formula & symmetry & case & functional & remark & result \\
\hline
hydroxylated monoclinic ZrO2(-111), with 4.5 bridging OH per nm² & - & O atom (bonded to C, and to Zr of the surface) of intact adsorbed benzaldehyde, coverage 0.75 per nm² & r2SCAN ΔSCF on r2SCAN+rVV10 geometries & its lab check passed, but had no case like this; a bond of the surface opens & binding energy E$_{b}$ of the oxygen 1s level with respect to the vacuum level of the surface without adsorbates (calibrated to one measured line) 535.43 eV; O 1s core-level shift with respect to the substrate line 0.77 eV; initial-state component of the O 1s binding energy shift with respect to the substrate line -0.20 eV; ΔBE_final(O 1s) vs. substrate peak 0.97 eV \\
Si$_{2}$H$_{6}$ on silicon-terminated tetragonal MoSi$_{2}$(112) with a pre-existing PF$_{3}$ coverage of 4.0 per nm² & - & 1.24 nm² of surface per periodic cell & RPBE//rev-vdW-DF2 & the same calculation in rev-vdW-DF2 missed its lab check on clean surfaces; the surface itself rearranges; the layer rearranges into a lower form than its reference; an adsorbed state may be short-lived; the layer has a lower arrangement that the search missed; the search may have missed a lower arrangement of the layer & E$_{ads}$ (negative if bound) 0.24 eV; ΔΔE_ads vs. clean surface (positive = weaker binding) 0.03 eV \\
trigonal Cu$_{2}$Al$_{3}$ & P$\bar{3}$m1 & freestanding 0.41-nm-thick (11$\bar{2}$0)-oriented thin film, at 300 K, for charge transport in the [0001] direction in a slab of 2 atomic planes & DFT (r2SCAN) & not checked against measurements & ballistic electrical conductance per unit width with a rigid -0.2 eV shift of the Fermi level 3.60 G₀/nm; ballistic electrical conductance per unit width with a rigid -0.1 eV shift of the Fermi level 3.60 G₀/nm; ballistic electrical conductance per unit width with a rigid +0.1 eV shift of the Fermi level 3.65 G₀/nm; ballistic electrical conductance per unit width with a rigid +0.2 eV shift of the Fermi level 3.64 G₀/nm \\
θ-tantalum mononitride & - & V$_{Ta}$-mediated Pd$_{Ta}$ diffusion, path: the lowest for long-range travel within one plane & RPBE & a rival form or path lies close; not checked against measurements & ΔV$_{m}$ (> 0 if the migration barrier rises under compression) 3.3 Å^3; dE_m/dε for in-plane biaxial strain, (001) plane (ε > 0 in tension) -152 meV/%; min. dE_m/dε over orientations (uniaxial stress ∥ [100], tensile ε > 0) -91 meV/%; max. dE_m/dε over orientations (uniaxial stress ∥ [100], tensile ε > 0) 20 meV/% \\